Q: What does rev-vdW-DF2//r2SCAN+rVV10 give for SiMe3Cl adsorbed on bare monoclinic HfO2(-111) (coverage 0.76 per nm², reacted: split into SiC3H9 (on O) and Cl (on Hf), 1 Si-Cl bond opened) (remark: not checked against measurements; other products may be lower)?
A: The adsorption energy of the reacted state relative to the gas-phase molecule (negative if exothermic) is -2.14 eV.

Task: estimate the r2SCAN+rVV10 result for AlEt3 adsorbed on bare Si(100), with buckled dimers (p(2×2)) (coverage 0.85 per nm², reacted: split into AlC4H10 (on Si) and C2H5 (on Si), 1 Al-C bond opened) (remark: this method missed its lab check; counts from the monomer, though the vapour can be largely dimers; other products may be lower).
Answer: adsorption energy of the reacted state relative to the gas-phase molecule (negative if exothermic) -3.27 eV

Task: estimate the r2SCAN+rVV10 result for CF adsorbed on α-quartz SiO2(0001) with 9.7 geminal silanols per nm² (coverage 0.70 per nm², reacted: CHOF (with OH from the surface, on Si)) (remark: this method missed its lab check; other products may be lower).
Answer: adsorption energy of the reacted state relative to the gas-phase molecule (negative if exothermic) -1.84 eV

Task: estimate the r2SCAN+rVV10 result for SiCl4 on a (2×1)-O overlayer at threefold hollows on W(110), θ_O = 1/2 ML (coverage 0.88 per nm², reacted: split into SiCl3 (on O) and Cl (on W), 1 Si-Cl bond opened) (remark: not checked against measurements; other products may be lower).
Answer: adsorption energy of the reacted state relative to the gas-phase molecule (negative if exothermic) -1.70 eV